* barium iron niobium oxide (Ba3FeNb2O9) in P-3m1: r2SCAN+U magnetization M 0.00 μ_B/atom
* Sc2SeS2 in Fddd: DFT-HSE06 magnetization M 0.00 μ_B/atom
* Sc-Fe-Al compound ScFeAl in Amm2: DFT-r2SCAN magnetization M 0.56 μ_B/atom
* magnesium zinc oxide (Mg3ZnO4) in Pm-3m: r2SCAN+rVV10 magnetization M 0.00 μ_B/atom
* Cu2MgSiSeS3 in Cm: DFT-HSE06 magnetization M 0.00 μ_B/atom
* strontium bismuth oxide (SrBiO3) in P21/c: r2SCAN+rVV10 magnetization M 0.00 μ_B/atom
* Sc3IrAl3Si2 in P-62m: DFT-r2SCAN magnetization M 0.00 μ_B/atom
* Zr7O11N2 in P1: DFT-HSE06 magnetization M 0.00 μ_B/atom
* Ra4Ir2O9 in P-3m1: DFT-r2SCAN (remark: the magnetic order is undecided) magnetization M 0.27 μ_B/atom
* titanium tin carbide (Ti6Sn2C) in Fm-3m: DFT-r2SCAN magnetization M 0.00 μ_B/atom
* Ta-Ru compound TaRu3 in P-6m2: DFT-r2SCAN magnetization M 0.00 μ_B/atom
* Ba-Ni-In compound BaNiIn2 in Cmcm: DFT-r2SCAN magnetization M 0.00 μ_B/atom
* Sc3Co3Al in Cmcm: DFT-r2SCAN magnetization M 0.00 μ_B/atom
* hafnium titanium nitride (HfTi3N4) in Pm-3m: DFT-r2SCAN magnetization M 0.00 μ_B/atom
* spinel ZnIn2O4 in Fd-3m: r2SCAN0 magnetization M 0.00 μ_B/atom
* NiCr2S4 in C2/m: DFT-r2SCAN magnetization M 0.00 μ_B/atom
* lutetium iron scandium oxide (LuFe2ScO6) in P3: DFT-r2SCAN magnetization M 0.00 μ_B/atom
* SrLaZnRuO6 in Pc: DFT-r2SCAN magnetization M 0.00 μ_B/atom
* tin telluride (Sn5Te6) in R-3m: DFT-r2SCAN magnetization M 0.00 μ_B/atom
* telluronevskite (Bi3TeSe2) in P-3m1: r2SCAN+D4 magnetization M 0.00 μ_B/atom
* lanthanum cobalt silicide (LaCoSi3) in I4mm: DFT-r2SCAN magnetization M 0.00 μ_B/atom
* Cs2TeO3 in P321: DFT-r2SCAN magnetization M 0.00 μ_B/atom
* Ca-Ni-Al compound CaNi2Al in Fm-3m: DFT-r2SCAN magnetization M 0.00 μ_B/atom
* BaB2S4 in Cc: r2SCANh magnetization M 0.00 μ_B/atom
* La-Pt-Sn compound LaPtSn in P-62m: r2SCAN+rVV10 magnetization M 0.00 μ_B/atom
* MgHgSi2P4 in I-4: DFT-HSE06 magnetization M 0.00 μ_B/atom
* V5Ge in P42/mmc: DFT-r2SCAN (remark: the magnetic order is undecided) magnetization M 0.05 μ_B/atom
* dysprosium gallium oxide (Dy3GaO6) in Cmc21: DFT-r2SCAN (remark: 4f moments left out) magnetization M 0.00 μ_B/atom
* Ba3Si6O9N4 in P3: DFT-r2SCAN magnetization M 0.00 μ_B/atom
* In2CTe in I-42d: DFT-r2SCAN magnetization M 0.00 μ_B/atom
* ilmenite-type ZnSnO3 in R-3: DFT-HSE06 magnetization M 0.00 μ_B/atom
* Sr2Bi2O2Se3 in C2/m: r2SCAN+rVV10 magnetization M 0.00 μ_B/atom